Compound, System, Method, Remark, Result
pristine W(110), "H2O adsorbed on a full inhibitor layer of isopropanol (bound by iPrOH → C3H7O* + ½ H2; 4.0 per nm²), in-plane cell area 1.48 nm², pressure of the gas 10 Pa", transition-state theory on rev-vdW-DF2//r²SCAN+rVV10, r2SCAN+rVV10 missed its lab check on layers' densities and losses; includes a rearrangement of the surface, "log10 θ_mol,eq (fractional, non-reactive) at 250 °C -8.3"
amorphous HfO2 with 6.7 OH per 100 Å² of surface, "bis(ethylbenzene)molybdenum adsorbed, lateral cell area: 1.19 nm²", ωB97M-V//r²SCAN+rVV10, not checked against measurements; crowded by its periodic images; one patch of a glass that a learned potential made, molecular ΔE_ads (negative for binding) -1.54 eV
pristine Cu(111), "H2 adsorbed on a full inhibitor layer of butyl(dimethylamino)dimethylsilane (bound by SiMe2(nBu)(NMe2) → SiC8H20N* + ½ H2; 1.3 per nm²), in-plane cell area 1.48 nm², pressure of the gas 10 Pa", transition-state theory on rev-vdW-DF2//r²SCAN+rVV10, r2SCAN+rVV10 missed its lab check on layers' densities and losses, "log10 θ_mol,eq (fractional, non-reactive) at 250 °C -7.5"
"hydroxylated hexagonal La2O3(0001), with 10.0 OH per nm²", "reaction O-H* + MoO2Cl2 → O-MoOCl2(OH)*, 1.20 nm² cell, gas at 10 Pa", transition-state theory on ωB97M-V//r²SCAN+rVV10, "r2SCAN+rVV10 missed its lab check on sticking probabilities; a higher saddle may lie on the way; includes a surface proton's move; other bonds change too; the saddle may be that of another motion; the slab has a lower form; the surface has many forms, and lower ones may exist; with estimated vibrations", log10 of the rate constant from the adsorbed state in s⁻¹ at 250 °C 4.3
amorphous SiO2 with 4.1 OH per nm², "reaction C5H10F3OSi* + H* → C5H11F3OSi at a full inhibitor layer of (dimethylamino)dimethyl(3,3,3-trifluoropropyl)silane (bound by SiMe2(C2H4CF3)(NMe2) + H* → SiC5H10F3* + C2H7N; 2.1 per nm²), 1.45 nm² cell", transition-state theory on HSE06-D3(BJ)//r²SCAN+rVV10, r2SCAN+rVV10 missed its lab check on layers' densities and losses; one patch of a glass that a learned potential made; the reference surface relaxed to a lower form; the slab has a lower form, "Ea,des of the gaseous product at 250 °C (Arrhenius) 0.77 eV; base-10 logarithm of the product desorption rate constant in s⁻¹ at 250 °C 10.4"
pristine TiN(100), "Mo(CO)6 adsorbed on a full inhibitor layer of N,N-dimethylaniline (bound by PhNMe2 → C8H10N* + ½ H2; 2.2 per nm²), less one molecule per cell,, lateral cell area: 1.78 nm²", transition-state theory on r²SCAN+rVV10, not checked against measurements; its electronic state is in doubt; with estimated vibrations, "Arrhenius activation energy of molecular desorption at 250 °C 1.70 eV; log₁₀ of the Arrhenius prefactor for desorption of the intact molecule, in s⁻¹, at 250 °C 18.9; log10 of the rate constant for non-dissociative desorption in s⁻¹ at 150 °C -1.3; log10 of the rate constant for non-dissociative desorption in s⁻¹ at 250 °C 2.5; log10 of the rate constant for non-dissociative desorption in s⁻¹ at 350 °C 5.2"
"Ru(0001), with a quarter layer of O in hcp hollows (2×2)", "reaction O-[C3H9Si]* + Hf(NMe2)4 → O-Hf(NMe2)3* + [C3H9Si]NMe2 (Hf(NMe2)4 = tetrakis(dimethylamido)hafnium) at a full inhibitor layer of (dimethylamino)trimethylsilane (bound by SiMe3(NMe2) → SiC3H9* + C2H6N*; 1.1 per nm²), 1.76 nm² cell, gas at 10 Pa", transition-state theory on rev-vdW-DF2//r²SCAN+rVV10, not checked against measurements; the separated products may be too high; with estimated vibrations, "Ea,des of the gaseous product at 250 °C (Arrhenius) 1.28 eV; base-10 logarithm of the product desorption rate constant in s⁻¹ at 250 °C 7.5"
"native cobalt oxide, modelled as wurtzite CoO(0001) with 5.7 bridging OH/nm²", "reaction RuCpEt(CO)2 → Ru(C5H5)(CO)2* + Et* (RuCpEt(CO)2 = dicarbonyl(cyclopentadienyl)(ethyl)ruthenium), in-plane cell area 1.40 nm², pressure of the gas 10 Pa", transition-state theory on optB88-vdW//r²SCAN+rVV10, "r2SCAN+rVV10 missed its lab check on sticking probabilities; a lower path may exist; the product can fall back, so it assumes a further step that takes 1 s; the saddle may be that of another motion; this method nearly closes the oxide's gap; with estimated vibrations", "log10(net TOF / s⁻¹) at 150 °C, without competing reactions -13.8; log10(net TOF / s⁻¹) at 250 °C, without competing reactions -14.0; log10(net TOF / s⁻¹) at 350 °C, without competing reactions -14.2; log10(net TOF / s⁻¹) at 450 °C, without competing reactions -14.3"